HSE predicts that Cd2Hg4Se3S3 (P1) (remark: doubtful: it includes the strain energy of another functional's geometry) has a mixing enthalpy with respect to Cc CdHg2Se3 and Cc CdHg2S3 of 7.003 meV/atom.